{"formula": "Sr₅Bi₂Te₂S₆", "sg": "P-3m1", "xc": "the single-layer tool (HSE06, on r2SCAN+rVV10's structure)", "band gap Eg of an isolated single layer at the HSE06 level [eV]": 2.13}
{"formula": "(110)-oriented antiperovskite Sc₃AlN surface", "xc": "DFT (r2SCAN)", "γ_surf [J/m²]": 1.9}
{"formula": "Pb₁₅Zr₁₆RuO₄₈", "sg": "P1", "xc": "hybrid DFT (HSE06)", "calculated bandgap energy [eV]": 2.4}
{"formula": "Ag₄SiO₄", "sg": "P4₂/n", "case": "neutral Si vacancy, silicon chemical potential at its upper limit", "xc": "DFT (r2SCAN)", "defect formation energy [eV]": 12.1}
{"formula": "(023)-oriented orthorhombic BaNb₂O₆ surface", "sg": "C222₁", "xc": "DFT (r2SCAN)", "γ_surf [J/m²]": 1.0}
{"formula": "SrInReO₆", "sg": "P-31c", "xc": "DFT (r2SCAN)", "formation enthalpy [eV per atom]": -2.1}
{"formula": "In₄Te₃", "sg": "Pnnm", "xc": "DFT (r2SCAN)", "density [g/cm³]": 6.02, "formation energy with respect to competing phases [meV/atom]": 13, "cohesive energy per atom [eV per atom]": 2.74}
{"formula": "zircon-type ScPO4", "sg": "I41/amd", "xc": "DFT (r2SCAN)", "G [GPa]": 88, "Young's modulus E [GPa]": 226}